Computed values

compound; symmetry; theory; result
tetragonal Cs2PbCdBr6; P4/mmm, no. 123; DFT (PBE); "density 4.512 g/cm³; mean distance to the nearest neighbour 3.085 Å; lattice constant a 8.171 Å; lattice constant c 5.870 Å; mean distance from Br to its 2 nearest neighbours 2.904 Å"
orthorhombic Cs2SnBr3I3; Fmm2, no. 42; DFT (PBE); "density 4.170 g/cm³; mean distance to the nearest neighbour 3.067 Å; lattice constant a 11.61 Å; lattice constant b 11.71 Å; lattice constant c 11.77 Å; mean distance from Br to its nearest neighbour 2.673 Å"
Na2Ba6BiSbO12; R-3; DFT (LDA); "density 6.417 g/cm³; mean distance to the nearest neighbour 2.244 Å; lattice constant a 10.23 Å; lattice constant c 11.93 Å; mean distance from Bi to its 6 nearest neighbours 2.120 Å; mean distance from Sb to its 6 nearest neighbours 2.021 Å"
orthorhombic Ta2TiC3; Immm, no. 71; DFT (PBEsol); "density 11.60 g/cm³; mean distance to the nearest neighbour 2.187 Å; lattice constant a 3.113 Å; lattice constant b 4.396 Å; lattice constant c 9.329 Å; mean distance from Ta to its 6 nearest neighbours 2.205 Å"